Computed values

Task: estimate the GGA-PBEsol result for CaBeSbH in P3m1.
Answer: lowest optical phonon frequency at Γ (imaginary shown as negative) 156.7 cm⁻¹

Task: estimate the r2SCAN meta-GGA result for Na2MoO2Se2 in C2/c.
Answer: εs 7.8

Q: What does OFR2 give for trigonal SrSbAsO6 in #149?
A: The me* is 0.41 m₀.

Q: What does r2SCAN meta-GGA give for orthorhombic In3AlAs2Sb2 in #35 (uniaxial [010] strain of -1%)?
A: The V/N is 30.0 Å3/atom.